Crystal; Space group; Case; Theory; Result
PdCoSi4; P4/mmm, No. 123; Cu incorporated on the Co sublattice, 25% Cu; PBE; density of states within about 0.4 eV of the Fermi level 0.297 states/eV per atom
aluminum phosphide; Imm2, No. 44; As incorporated on the P sublattice, under -1% of biaxial strain in the (110) plane, 1 in 16; MACE-MPA-0 (machine-learned potential); substitution energy 0.35 eV